We ran r²SCAN+rVV10 on La2PtTe (R3m) and found that its mean La Bader volume is 23.8 Å^3, its mean Pt Bader volume is 34.4 Å^3 and its mean Te Bader volume is 42.7 Å^3. When cubic Ra2GdOsO6 (Fm-3m, no. 225) is calculated with r²SCAN, the mean Ra Bader volume is 25.3 Å^3, the mean Gd Bader volume is 13.9 Å^3, the mean Os Bader volume is 10.7 Å^3 and the mean O Bader volume is 13.2 Å^3. We ran r²SCAN+U on trigonal KCeCoF6 (P-31c, no. 163) and found that its mean K Bader volume is 20.4 Å^3, its mean Ce Bader volume is 19.3 Å^3, its mean Co Bader volume is 9.3 Å^3 and its mean F Bader volume is 17.8 Å^3. We ran r²SCAN on EuIn4 (C2/m) and found that its mean Eu Bader volume is 23.0 Å^3 and its mean In Bader volume is 29.0 Å^3. When monoclinic C16H16S2 (P2_1/c, no. 14) is calculated with r²SCAN+rVV10, the mean C Bader volume is 10.9 Å^3, the mean H Bader volume is 6.7 Å^3 and the mean S Bader volume is 25.5 Å^3. We ran r²SCAN on orthorhombic KRhUS3 (Cmcm, no. 63) and found that its mean K Bader volume is 20.7 Å^3, its mean Rh Bader volume is 18.1 Å^3, its mean U Bader volume is 18.2 Å^3 and its mean S Bader volume is 26.8 Å^3. We ran r²SCAN+U on tetragonal CeMn2Ge4O12 (P4/nbm, no. 125) and found that its mean Ce Bader volume is 14.7 Å^3, its mean Mn Bader volume is 10.6 Å^3, its mean Ge Bader volume is 7.5 Å^3 and its mean O Bader volume is 14.4 Å^3. When Sr4Cu3Ag (Pmm2) is calculated with r²SCAN, the mean Sr Bader volume is 23.8 Å^3, the mean Cu Bader volume is 33.2 Å^3 and the mean Ag Bader volume is 38.1 Å^3.